Crystal; Symmetry; Method; Shear modulus of elasticity [GPa]; Elastic modulus (E) [GPa]; Poisson's ratio σ; Mass per unit volume [g/cm³]; B [GPa]; Universal elastic anisotropy index
Ta4Mo3Pt; Pmmm; DFT (r2SCAN); 98.4; 261; 0.32; 15.1; 247; 0.26
Y4SnBi3; Pm-3m; r²SCAN+rVV10; 30.6; 78.5; 0.28; 7.42; 60.2; 2.1
Ta2Ru6C; Fm-3m; DFT (r2SCAN); 167; 425; 0.27; 13.4; 311; 0.33
cubic ZnMnIn2F6; No. 225; r²SCAN+U; 22.0; 60.5; 0.37; 5.28; 79.3; 0.48